First-principles data

[r²SCAN] Cr5B3 in I4/mcm, No. 140: total magnetic moment per atom = 0.00 μB/atom